Computed values

At the optB86b-vdW on r²SCAN geometries level, interstitial Ge in ZrC [Fm-3m] (remark: not checked against measurements; it pushes an atom of C off its site) shows a heat of solution of Ge from bulk germanium of 5.56 eV. According to LAK on r²SCAN geometries, an O vacancy holding one H (charge 0; as H on metal; the missing O was bonded to 1 In, 1 Ga and 1 Zn; nearest metals Ga at 1.8 Å, Zn at 2.2 Å, In at 2.5 Å, Zn at 3.2 Å and Ga at 3.2 Å) in amorphous 1:2:1 indium-gallium-zinc oxide (remark: not checked against measurements; a learned potential made the glass; this form is never the stable one in HSE06) has an RMS field spread σ<sub>B</sub> of the whole In, Ga and H EPR hyperfine pattern about its center of gravity of 118.6 mT, a root-mean-square width of the entire electron spin resonance spectrum arising from indium, gallium and hydrogen hyperfine interactions (neglecting the nucleus that broadens it most) of 10.3 mT and a fractional spin participation ratio in a supercell of approximately 170 atoms of 0.031. According to r²SCAN, a near-interface Ga vacancy in an a-Al<sub>2</sub>O<sub>3</sub>/a-InGaZnO<sub>4</sub> stack (a-InGaZnO<sub>4</sub> side of interface 1, d = 2.2 Å) (remark: one site in one model; shallow levels aren't counted; includes a wider rearrangement of the stack) has an equilibrium charge state for E<sub>F</sub> = E<sub>VBM</sub> of a-InGaZnO<sub>4</sub> of 3 e and a stable defect charge for the Fermi level at the bottom of the conduction band of amorphous InGaZnO<sub>4</sub> of -3 e. According to r²SCAN, the point defect K<sub>i</sub> in α-AlF<sub>3</sub> [R-3c, rhombohedral] has a net atomic charge of K from Bader analysis, defect charge state +1 of 0.85 e. At the optB88-vdW//rev-vdW-DF2 level, HCOOH* → HCOO* + H* on Rh(211) precovered with 2.8 CH<sub>2</sub>CHCH<sub>2</sub>/nm² (supercell area of 1.07 nm²) (remark: not checked against measurements) shows a reaction energy E<sub>rxn</sub>, non-interacting separate adsorbates of -0.79 eV. At the HISS level, Cl on O's site in amorphous Ga-Zn oxide (Ga:Zn = 1:5) (mean over sites) (remark: a learned potential made the glass; not checked against measurements) shows an O-vacancy filling reaction energy vs. ½Cl<sub>2</sub> (q<sub>empty</sub> = 0, q<sub>filled</sub> = +1, E<sub>F</sub> at CBM, favorable below zero) of -1.76 eV. At the HSE06 ΔSCF on r²SCAN+rVV10 geometries level, a Ta atom (in C8H24N4Ta; bonded to 4 N, and to 2 O of the surface) of the adsorbed product of the step O-H* + Ta(NMe2)5 → O-Ta(NMe2)4* + HNMe2 on surface-hydroxylated m-HfO<sub>2</sub>(-111) (2.3 OH_t and 2.3 OH_br per nm²) (adsorbate coverage of 0.76 per nm²) (remark: not checked against measurements; the product may have lower forms; less sure for a transition metal in a compound) shows a ΔBE of Ta 4f7/2 vs. 5-fold N-coordinated Ta in gas-phase Ta(N(CH3)2)5 of 0.84 eV. At the r²SCAN+rVV10 level, the band of the O-H stretch of weakly hydrogen-bonded OH bonded to Si (2 modes per cell) at the reacting site after the step O-SiMe3* + ZrCl4 → O-ZrCl3* + SiMe3Cl (earlier: SiMe3(NMe2) binds at O-H and loses NMe2 as HNMe2) on α-cristobalite SiO2(101) with 4.9 single silanols per nm² (1.6 nm² cell) (remark: the product may have lower forms) shows a mean bond distance of the stretching bonds of 0.963 Å, a Cartesian force constant of the bonded pair projected onto the bond axis of 49.2 eV/Å² and a d<sub>HB</sub>(H···Cl/O) of 2.55 Å.